{"compound": "Be4SeO3", "space_group": "P-43m", "method": "RPA@r2SCAN", "enthalpy of mixing ΔH_mix from the F-43m end members BeSe and BeO [meV/atom]": 452.5}